Calculated properties

Formula & Symmetry & Case & Functional & Result \\
\hline
RbK3Hg4Sb4Te10Se2 & Pm & - & G₀W₀@r²SCAN (with r²SCAN's spin-orbit coupling added) & theoretical min. direct gap (G0W0, incl. SOC) 1.63 eV; theoretical E_g,dir − E_g (G0W0+SOC) 0.00 eV \\
K₂Na₂O & P6₃/mmc & spin-unpolarized & r2SCAN meta-GGA & calculated density 1.20 g cm⁻³; E_coh 1.74 eV per atom; electronic DOS g(E_F) 0.384 per eV per atom \\